Calculated properties

Task: estimate the DFT-LDA result for C4H7BrINTe2 (Cc) (at 9 GPa).
Answer: calculated smallest direct gap 1.354 eV

Task: estimate the optB88-vdW result for SnGe6Se3Te4 (R3m) (+1.5% biaxial strain in the (0001) plane).
Answer: calculated smallest direct gap 0.504 eV

When PtS2 (P-3m1) at ambient pressure is measured, the band gap is 0.95 eV.
Task: estimate the rev-vdW-DF2 result for the platinum sulfide PtS2 (No. 166) (under 2 GPa pressure).
Answer: calculated band gap 0.9 eV

Q: What does PET-OMAD-S (machine-learned potential) give for the lanthanum scandium indium nitride LaSc6InN8 (No. 12)?
A: The formation energy is -1.6 eV per atom.